Calculated properties

r2SCAN meta-GGA predicts that the tetragonal Li2Mg4BeSe6 (100) surface (I-4) has a surface energy σ of 0.4 J m⁻².